We ran transition-state theory on r2SCAN+rVV10 on the etch step (*O)2SiF2 + CF3(g) → (*O)SiF2• + *OCF3 (CF3• breaking the Si-O back bond, from the O side; once the site has reacted with 1 HF) on am-SiO2 with 4.1 F per nm² of surface (Si site, starting bonds (Å): F 1.56, F 1.57, O 1.60, O 1.60, cell 1.45 nm²) (remark: this method missed its lab check on barriers; a structure isn't fully relaxed; one patch of a glass that a learned potential made; one site of one small amorphous model; semilocal DFT tends to lower or remove radicals' barriers; the surface is metastable, as it has a lower form) and found that its log10 of the rate per vacant site in s⁻¹ for barrier crossing from the gas phase, 1 Torr and 25 °C is -52.8, its log10 of the rate per vacant site in s⁻¹ for barrier crossing from the gas phase, 1 Torr and 250 °C is -29.5 and its log10 of the rate per vacant site in s⁻¹ for barrier crossing from the gas phase, 1 Torr and 600 °C is -16.8. We ran transition-state theory on HSE06-D3(BJ)//r2SCAN+rVV10 with a ωB97M-V cluster correction on the reaction GeH3(g) + H* → GeH4(g) (abstraction by a radical) at a surface Si atom on H-terminated Si(111) (1.15 nm² slab cell) (remark: r2SCAN+rVV10 missed its lab check on barriers; a barrierless path may exist) and found that its log₁₀ of the rate of crossing the barrier from the gas, per free site, in s⁻¹, at p = 1 Torr and T = 400 °C is 4.1, its log₁₀ of the rate of crossing the barrier from the gas, per free site, in s⁻¹, at p = 1 Torr and T = 600 °C is 4.1, its log₁₀ of the rate of crossing the barrier from the gas, per free site, in s⁻¹, at p = 1 Torr and T = 800 °C is 4.2, its log₁₀ of the rate of crossing the barrier from the gas, per free site, in s⁻¹, at p = 1 Torr and T = 1000 °C is 4.2, its log10 k_ads→TS (k in s⁻¹) at 400 °C is 12.0 and its log10 k_ads→TS (k in s⁻¹) at 600 °C is 12.2. We ran transition-state theory on HSE06-D3(BJ)//r2SCAN+rVV10 with a CCSD(T) cluster correction on the etch step (*Ge)SiH2F + HCl(g) → *GeH + SiH2ClF(g) (HCl breaking the last Si-Ge back bond) on Ge(111) surface with each topmost Ge atom bonded to one H atom (periodic slab with a lateral area of 1.25 nm²) (remark: r2SCAN+rVV10 missed its lab check on barriers) and found that its base-10 logarithm of the reaction rate in s⁻¹ per unoccupied site, starting from the gaseous reactant at 1 Torr and 25 °C is -19.3, its base-10 logarithm of the reaction rate in s⁻¹ per unoccupied site, starting from the gaseous reactant at 1 Torr and 250 °C is -10.1, its base-10 logarithm of the reaction rate in s⁻¹ per unoccupied site, starting from the gaseous reactant at 1 Torr and 600 °C is -5.0, its log10 of the elementary-step rate constant in s⁻¹ from the adsorbed state at T = 25 °C is -13.5 and its log10 of the elementary-step rate constant in s⁻¹ from the adsorbed state at T = 250 °C is -2.9.